Calculated properties

Calculations on a neutral Ga vacancy in Y2Ir3Ga (R-3m) (24-atom cell) with r²SCAN-L (remark: doubtful: the average over energy may be far from the value at the Fermi level itself, and can even change the other way) yield a DOS within ~0.4 eV of EF of 0.669 states/eV per atom. With HSE06 hybrid DFT, we obtain for the (100) facet of Pt5Al (C2/m) (5.7 Å thick layer) (remark: doubtful: it includes the strain energy of another functional's geometry) a specific surface energy of 1.6 J m-2.